DFT results

Task: estimate the r2SCAN result for trigonal BaB₂O₃F₂ in P321.
Answer: ΔHf -3.15 eV/atom

Q: What does r2SCAN+rVV10 give for ilmenite-type MgNaCl₃?
A: The ΔHf is -2.19 eV/atom.

Task: estimate the PBE result for LuHfHO3 in P21.
Answer: ΔHf -2.79 eV/atom

Q: What does r2SCAN give for tetragonal Nb₂Rh₂GaSb (niobium rhodium gallium antimonide) in I4̄2d?
A: The ΔHf is -0.62 eV/atom.

Task: estimate the r2SCAN+U result for NiF4 in Cmce.
Answer: ΔHf -1.38 eV/atom

Task: estimate the r2SCAN result for trigonal K₂RhF₆ (potassium rhodium fluoride) in P3̄m1.
Answer: ΔHf -2.46 eV/atom

Task: estimate the r2SCAN result for KPdSn4 in I4/mcm.
Answer: ΔHf -0.24 eV/atom

Q: What does r2SCAN give for tetragonal YGe₂ (yttrium germanide) in I4₁/amd (spin-paired calculation)?
A: The ΔHf is -0.57 eV/atom.

Task: estimate the PBE result for cubic GdHfN₂ (gadolinium hafnium nitride) in Fd3̄m.
Answer: ΔHf -1.68 eV/atom

Task: estimate the r2SCAN+U+rVV10 result for orthorhombic MoCoTeO₆ in P2₁2₁2.
Answer: ΔHf -1.55 eV/atom

Task: estimate the r2SCAN+rVV10 result for tetragonal TeOF₂ in P4₁.
Answer: ΔHf -1.81 eV/atom

Task: estimate the PBE result for tetragonal Sc-Ru compound Sc₂Ru in I4/mmm.
Answer: ΔHf -0.47 eV/atom

Task: estimate the r2SCAN result for orthorhombic Cs₂Ni₃S₄ (cesium nickel sulfide) in Fmmm.
Answer: ΔHf -0.90 eV/atom

Task: estimate the r2SCAN+rVV10 result for tetragonal LiBC₂N₄ in I4̄2d.
Answer: ΔHf -0.41 eV/atom

Q: What does r2SCAN+rVV10 give for orthorhombic Co-Ni-Rh compound Co₃Ni₂Rh in Amm2?
A: The ΔHf is 0.00 eV/atom.

Task: estimate the PBE result for Ta3Os in Fm-3m (no spin).
Answer: ΔHf -0.26 eV/atom

Q: What does r2SCAN give for triclinic Sr₂Bi₃Fe₃O₁₂ (strontium bismuth iron oxide) in P1?
A: The ΔHf is -1.77 eV/atom.

Task: estimate the r2SCAN+rVV10 result for monoclinic CuRbBr₃Cl in C2.
Answer: ΔHf -0.95 eV/atom

Task: estimate the r2SCAN result for UReB3 in P63/mmc.
Answer: ΔHf -0.58 eV/atom

Task: estimate the r2SCAN result for rhombohedral Cr₄Mn₂TeSe₇ in R3m.
Answer: ΔHf -0.84 eV/atom

Task: estimate the r2SCAN result for orthorhombic CaAu₃Ge₂ (calcium gold germanide) in Imma.
Answer: ΔHf -0.24 eV/atom

Q: What does r2SCAN give for orthorhombic Li₅NBr₂ in Immm?
A: The ΔHf is -1.12 eV/atom.

Q: What does r2SCAN give for MgZn2-type Tc₂Th?
A: The ΔHf is -0.13 eV/atom.

Q: What does r2SCAN+rVV10 give for orthorhombic CsRbO (cesium rubidium oxide) in Pnma?
A: The ΔHf is -1.15 eV/atom.